Simulation summary

formula; method; remark; result
isolated W adatom on Cu(111) with 25% Ir in the top layer; DFT-PBEsol; "not checked against measurements; the adatom is metastable, as it's lower once it enters or rearranges the surface; it may sink or react before it hops; the added element's arrangement is assumed"; "activation energy for adatom hopping along the easiest direction 0.391 eV; exchange-mechanism migration barrier of the adatom at the surface 0.808 eV"
isolated Ag adatom on a 1T-HfS2 monolayer; rev-vdW-DF2; the same calculation in r2SCAN+rVV10 missed its lab check on barriers; activation energy for adatom hopping along the easiest direction 0.155 eV